First-principles data

| crystal | symmetry | case | method | remark | result |
|---|---|---|---|---|---|
| C16H22Br6F2N2Pb | P-1 | - | SevenNet-l3i5+D3(BJ) (machine-learned potential) | without LO-TO splitting | maximum zone-center phonon frequency (no LO-TO splitting) 3146 cm^-1 |
| RhNi$_{2}$Cu$_{2}$Al$_{5}$ | P4mm | ε$_{biax}$ = -0.5% in the (001) plane | DFT-r2SCAN | - | average DOS within approximately ±0.2 eV of the Fermi level 0.323 states/eV per atom; total energy per atom referenced to zero strain 0.303 meV atom⁻¹; average in-plane normal stress (+ tensile, − compressive) -0.965 GPa |